Calculated properties

Calculations on Li2AgTaSeS3 (P1, No. 1) with TM (remark: doubtful: it includes the strain energy of another functional's geometry) yield a configurational energy relative to the ordered Cm structure containing 100% unlike pairs of 209.5 meV atom⁻¹.